r2SCAN+rVV10 run on amorphous HfO2 with 6.7 F per nm², top Hf atom (originally bonded to 5 F and 1 O) carrying 3 CH3 (the surface has 3 F fewer), 1.19 nm² cell (remark: one patch of a glass that a learned potential made; the surface is metastable, as it has a lower form) finished: Bader charge of the Hf atom = 2.48 e, total Bader charge of the ligands = -1.64 e, outward displacement of the Hf atom = -0.03 Å, length of the Hf atom's shortest bond to the surface = 1.98 Å, number of the Hf atom's remaining bonds to the surface = 3